DFT results

At the DFT (LDA) level, antipolar o-HfO₂ (Pbca) with 12.5% Ho cation substitution compensated by 3.12% vacancies on the O sublattice (stress-free, Hf₂₈Ho₄O₆₂ SQS supercell, one configuration) (remark: not checked against measurements) shows a relative energy with respect to the ferroelectric Pca2_1 phase of -2.8 meV per formula unit.
According to r²SCAN+rVV10, the tetragonal (P42/nmc) phase of Hf₀.₅Zr₀.₅O₂ doped with Ag on 6.25% of cation sites, with 4.69% of the O sites vacant for charge compensation (stress-free, Hf₁₅Zr₁₅Ag₂O₆₁ SQS supercell, one configuration) (remark: this method missed its lab check; the tetragonal cell is distorted, and is tetragonal only on average) has a relative energy with respect to the ferroelectric Pca2_1 phase of -18.0 meV per formula unit.
According to DFT-PBEsol, nonpolar orthorhombic Pbcn HfO₂ co-doped with 6.25% Gd on the cation sublattice and 3.12% F on the anion sublattice (stress-free, Hf₃₀Gd₂O₆₂F₂ SQS supercell, one configuration) (remark: not checked against measurements) has a relative energy with respect to the ferroelectric Pca2_1 phase of 71.7 meV per formula unit.
At the DFT-r2SCAN level, antipolar Pbca Hf₀.₅Zr₀.₅O₂ co-doped with 6.25% La and 3.12% Ce on the cation sublattice and charge-compensated by 1.56% vacancies on the O sublattice (stress-free, Zr₁₅Hf₁₄La₂CeO₆₃ SQS supercell, one configuration) (remark: not checked against measurements) shows a relative energy with respect to the ferroelectric Pca2_1 phase of -4.1 meV per formula unit.
At the r²SCAN+rVV10 level, antipolar orthorhombic (Pbca) HfO2 with Se on 1.56% of the anion sites (stress-free, Hf32O63Se cell) (remark: not checked against measurements) shows a relative energy with respect to the ferroelectric Pca2_1 phase of -21.3 meV per formula unit.